{"formula": "monoclinic SrCO₃", "sg": "#11", "lab value": "SrCO3 (Pnma): density = 3.7 g/cm³ (288 to 298 K)", "xc": "GGA-PBE", "density [g/cm³]": 3.53, "energy above competing phases [meV/atom]": 11, "cohesive energy [eV/atom]": 6.05}
{"formula": "tetragonal AcFe₂Ge₂", "sg": "#139", "xc": "r²SCAN", "density [g/cm³]": 8.20, "cohesive energy [eV/atom]": 4.49, "states at Fermi level [per eV per atom]": 0.534}
{"formula": "trigonal Be₅Si₅C₆N₂", "sg": "#156", "xc": "r²SCAN", "density [g/cm³]": 3.04, "energy above competing phases [meV/atom]": 96, "cohesive energy [eV/atom]": 5.88}
{"formula": "LiY2NiO6", "sg": "P21/c", "xc": "r²SCAN", "density [g/cm³]": 5.40, "energy above competing phases [meV/atom]": 77, "cohesive energy [eV/atom]": 5.66, "states at Fermi level [per eV per atom]": 0.65}
{"formula": "tetragonal Mg₄CrAsSe₃", "sg": "#129", "xc": "r2SCAN+rVV10", "density [g/cm³]": 4.39, "energy above competing phases [meV/atom]": 35, "cohesive energy [eV/atom]": 3.59}
{"formula": "cubic Rb₂TeI₆", "xc": "r2SCAN+rVV10", "density [g/cm³]": 4.54, "cohesive energy [eV/atom]": 2.31}
{"formula": "monoclinic La₄GdS₄Cl", "sg": "#12", "xc": "r²SCAN", "density [g/cm³]": 5.90, "energy above competing phases [meV/atom]": 32, "cohesive energy [eV/atom]": 5.56, "states at Fermi level [per eV per atom]": 0.58}
{"formula": "trigonal La₂CCl₂", "sg": "#164", "xc": "GGA-PBE", "density [g/cm³]": 4.13, "energy above competing phases [meV/atom]": 196, "cohesive energy [eV/atom]": 5.18}
{"formula": "tetragonal BaSrLuTaO₆", "sg": "#82", "xc": "r²SCAN", "density [g/cm³]": 7.88, "cohesive energy [eV/atom]": 6.79}
{"formula": "tetragonal Ti₄NiCd", "sg": "#123", "xc": "r²SCAN", "density [g/cm³]": 6.13, "energy above competing phases [meV/atom]": 8, "cohesive energy [eV/atom]": 4.25, "states at Fermi level [per eV per atom]": 0.62}
{"formula": "monoclinic ordered CsHgI₂.₅Br₀.₅", "sg": "#5", "case": "spin polarization neglected", "xc": "r²SCAN", "density [g/cm³]": 4.09, "cohesive energy [eV/atom]": 1.95}
{"formula": "orthorhombic Sr₄Mn₄O₁₁", "sg": "#38", "xc": "GGA-PBEsol", "density [g/cm³]": 5.46}
{"formula": "EuInBS4", "sg": "Cc", "xc": "r2SCAN+rVV10", "density [g/cm³]": 4.36, "energy above competing phases [meV/atom]": 11, "cohesive energy [eV/atom]": 4.55}
{"formula": "tetragonal ordered Sn₀.₁Ge₀.₉", "sg": "#82", "xc": "r²SCAN", "density [g/cm³]": 5.36, "energy above competing phases [meV/atom]": 17, "cohesive energy [eV/atom]": 3.80}
{"formula": "hexagonal GdAuIn", "sg": "#189", "xc": "r²SCAN", "density [g/cm³]": 11.16, "energy above competing phases [meV/atom]": -63, "cohesive energy [eV/atom]": 4.10, "states at Fermi level [per eV per atom]": 0.34}
{"formula": "rhombohedral CaGe(OH)₆", "sg": "#146", "xc": "r2SCAN+rVV10", "density [g/cm³]": 2.97, "energy above competing phases [meV/atom]": 13, "cohesive energy [eV/atom]": 4.27}